DFT results

[LDA] Y4Te3Se3S (C2) (remark: doubtful: it includes the strain energy of another functional's geometry): E_form = -1.63 eV/atom
[rMS-RPBEl] PbSi4C2Ge3 (Imm2): E_form = 0.30 eV/atom
[r2SCAN+rVV10] CsKSn2O3 (C2): E_form = -1.61 eV/atom
[PBEsol+D3] CdHgZn2Te4 (P-4m2): E_form = -0.16 eV/atom
[GGA-PBEsol] Sc4Au6CuPd (I4mm): E_form = -0.79 eV/atom
[PET-OMAD-S (machine-learned potential)] In3AlSbN3 (Pmm2): E_form = -0.01 eV/atom
[GGA-PBEsol] La2Mn4Al3GaC2 (I4mm): E_form = -0.34 eV/atom
[SCAN+rVV10] AuAlSnS4 (I-4): E_form = -0.63 eV/atom